Formula & Symmetry & Theory & Result \\
\hline
Hf6RhSb2 & P-62m & DFT (r2SCAN) & interband imaginary permittivity ε″ at 3 eV 14; interband imaginary permittivity ε″ at 5 eV 11 \\
Pd5BiAs & P4/mmm & DFT (r2SCAN) & interband imaginary permittivity ε″ at 0.5 eV 44; interband imaginary permittivity ε″ at 0.75 eV 26; interband imaginary permittivity ε″ at 1 eV 21; interband imaginary permittivity ε″ at 1.25 eV 26; interband imaginary permittivity ε″ at 1.5 eV 29; interband imaginary permittivity ε″ at 2 eV 22 \\
La2Ag4InSn3 & P-4m2 & DFT (r2SCAN) & interband imaginary permittivity ε″ at 3 eV 13; interband imaginary permittivity ε″ at 5 eV 6.4 \\
MgCu5Au6 & Immm & DFT (r2SCAN) & interband imaginary permittivity ε″ at 0.5 eV 43; interband imaginary permittivity ε″ at 0.75 eV 17; interband imaginary permittivity ε″ at 1 eV 10; interband imaginary permittivity ε″ at 1.25 eV 5.3; interband imaginary permittivity ε″ at 1.5 eV 3.3; interband imaginary permittivity ε″ at 2 eV 5.0 \\
CrNiSb2 & P-3m1 & DFT (r2SCAN) & interband imaginary permittivity ε″ at 3 eV 12; interband imaginary permittivity ε″ at 5 eV 8.9 \\
La2Rh2Ag & P4/mbm & DFT (r2SCAN) & interband imaginary permittivity ε″ at 3 eV 12; interband imaginary permittivity ε″ at 5 eV 8.4 \\
Nb3PdAu & I4mm & DFT (r2SCAN) & interband imaginary permittivity ε″ at 0.5 eV 76; interband imaginary permittivity ε″ at 0.75 eV 60; interband imaginary permittivity ε″ at 1 eV 38; interband imaginary permittivity ε″ at 1.25 eV 30; interband imaginary permittivity ε″ at 1.5 eV 32; interband imaginary permittivity ε″ at 2 eV 27 \\
HfZrAuN & Cmcm & DFT (r2SCAN) & interband imaginary permittivity ε″ at 0.5 eV 39; interband imaginary permittivity ε″ at 0.75 eV 35; interband imaginary permittivity ε″ at 1 eV 29; interband imaginary permittivity ε″ at 1.25 eV 27; interband imaginary permittivity ε″ at 1.5 eV 28; interband imaginary permittivity ε″ at 2 eV 22 \\
L21 Ru2MnGa & - & DFT (r2SCAN) & interband imaginary permittivity ε″ at 3 eV 23; interband imaginary permittivity ε″ at 5 eV 8.1 \\
Zr2Se3 & P-31c & DFT (r2SCAN) & interband imaginary permittivity ε″ at 0.5 eV 15; interband imaginary permittivity ε″ at 0.75 eV 19; interband imaginary permittivity ε″ at 1 eV 20; interband imaginary permittivity ε″ at 1.25 eV 18; interband imaginary permittivity ε″ at 1.5 eV 9.6; interband imaginary permittivity ε″ at 2 eV 4.8 \\
ZrFe4Sb & F-43m & DFT (r2SCAN) & interband imaginary permittivity ε″ at 0.5 eV 34; interband imaginary permittivity ε″ at 0.75 eV 33; interband imaginary permittivity ε″ at 1 eV 42; interband imaginary permittivity ε″ at 1.25 eV 54; interband imaginary permittivity ε″ at 1.5 eV 41; interband imaginary permittivity ε″ at 2 eV 31 \\
Ba2Au3Ga4Sb & P-4m2 & DFT (r2SCAN) & interband imaginary permittivity ε″ at 0.5 eV 68; interband imaginary permittivity ε″ at 0.75 eV 60; interband imaginary permittivity ε″ at 1 eV 46; interband imaginary permittivity ε″ at 1.25 eV 32; interband imaginary permittivity ε″ at 1.5 eV 24; interband imaginary permittivity ε″ at 2 eV 19 \\
BaMg2GaSi & I4mm & DFT (r2SCAN) & interband imaginary permittivity ε″ at 3 eV 14; interband imaginary permittivity ε″ at 5 eV 5.4 \\
LaYbSe3 & Cmcm & r2SCAN+rVV10 & interband imaginary permittivity ε″ at 0.5 eV 22; interband imaginary permittivity ε″ at 0.75 eV 7.6; interband imaginary permittivity ε″ at 1 eV 2.8; interband imaginary permittivity ε″ at 1.25 eV 3.1; interband imaginary permittivity ε″ at 1.5 eV 1.8; interband imaginary permittivity ε″ at 2 eV 1.5 \\
ZrZnIn2 & P4/mmm & DFT (r2SCAN) & interband imaginary permittivity ε″ at 3 eV 16; interband imaginary permittivity ε″ at 5 eV 14 \\
Nb2Ru5Ge & Pbam & DFT (r2SCAN) & interband imaginary permittivity ε″ at 0.5 eV 53; interband imaginary permittivity ε″ at 0.75 eV 47; interband imaginary permittivity ε″ at 1 eV 36; interband imaginary permittivity ε″ at 1.25 eV 32; interband imaginary permittivity ε″ at 1.5 eV 32; interband imaginary permittivity ε″ at 2 eV 30 \\
AlTa3S6 & P6_3/mcm & DFT (r2SCAN) & interband imaginary permittivity ε″ at 0.5 eV 0.08; interband imaginary permittivity ε″ at 0.75 eV 0.01; interband imaginary permittivity ε″ at 1 eV 0.00; interband imaginary permittivity ε″ at 1.25 eV 0.95; interband imaginary permittivity ε″ at 1.5 eV 5.0; interband imaginary permittivity ε″ at 2 eV 9.3 \\
LaCu6Au6 & Immm & DFT (r2SCAN) & interband imaginary permittivity ε″ at 3 eV 11; interband imaginary permittivity ε″ at 5 eV 5.3 \\
Zr2ZnSi & Amm2 & DFT (r2SCAN) & interband imaginary permittivity ε″ at 0.5 eV 39; interband imaginary permittivity ε″ at 0.75 eV 22; interband imaginary permittivity ε″ at 1 eV 21; interband imaginary permittivity ε″ at 1.25 eV 16; interband imaginary permittivity ε″ at 1.5 eV 22; interband imaginary permittivity ε″ at 2 eV 16 \\
Sr3BiS4 & I4/mmm & r2SCAN+rVV10 & interband imaginary permittivity ε″ at 0.5 eV 1.4; interband imaginary permittivity ε″ at 0.75 eV 0.42; interband imaginary permittivity ε″ at 1 eV 0.22; interband imaginary permittivity ε″ at 1.25 eV 0.11; interband imaginary permittivity ε″ at 1.5 eV 0.07; interband imaginary permittivity ε″ at 2 eV 0.04 \\
ScPd2Cu2 & C2/m & DFT (r2SCAN) & interband imaginary permittivity ε″ at 3 eV 13; interband imaginary permittivity ε″ at 5 eV 7.2 \\
PtAu3In2 & C2/m & DFT (r2SCAN) & interband imaginary permittivity ε″ at 0.5 eV 134; interband imaginary permittivity ε″ at 0.75 eV 85; interband imaginary permittivity ε″ at 1 eV 48; interband imaginary permittivity ε″ at 1.25 eV 33; interband imaginary permittivity ε″ at 1.5 eV 22; interband imaginary permittivity ε″ at 2 eV 13 \\
Ge3As2Te6 & R3m & r2SCAN+rVV10 & interband imaginary permittivity ε″ at 3 eV 11; interband imaginary permittivity ε″ at 5 eV 5.2 \\
NpSi2 & I4_1/amd & DFT (r2SCAN) & interband imaginary permittivity ε″ at 3 eV 15; interband imaginary permittivity ε″ at 5 eV 11 \\